r2SCAN meta-GGA gives PtCu5 (Cmmm) (-1% uniaxial strain along [001]) a lattice parameter a of 3.704 Å, a lattice constant b of 10.85 Å, a c lattice constant of 3.638 Å, a ρ of 11.65 g/cm^3, a mean nearest-neighbour distance of 2.537 Å and a shortest Pt–neighbor distance in the first coordination shell of 2.593 Å.
BLYP predicts that Sr2YTaF12 (C222, No. 21) (remark: doubtful) has an electron effective mass m* of 8.62 m0.
HSE06 hybrid DFT gives CsLiNiF6 (F-43m, No. 216) a calculated minimum vertical band gap of 4.206 eV.
DFT (PBEsol) predicts that Hf3CrN4 (C2/m, No. 12) (at the lattice parameters of Ti3CrN4) has a total magnetic moment per atom of 0.10 μ_B/atom.
DFT (PBEsol) predicts that CsI (Fm-3m, No. 225) ((001)-plane biaxial strain: +3%, cell clamped out of plane) has a strain energy per atom of 7.149 meV/atom and an average in-plane normal stress (+ tensile, − compressive) of 0.647 GPa.
r²SCAN+rVV10 predicts that PbSc2B2O7 (R32, No. 155) has a volume of 16.6 Å^3/atom.
r2SCAN meta-GGA predicts that BaSrHfSnO6 (P4/nmm, No. 129) has an electron effective mass m* of 0.33 m0.
DFT (PBE) gives TiMoN2 (P4/mmm) a lattice parameter a of 3.028 Å, a c lattice constant of 4.307 Å, a ρ of 7.226 g/cm^3 and a mean nearest-neighbour distance of 2.141 Å.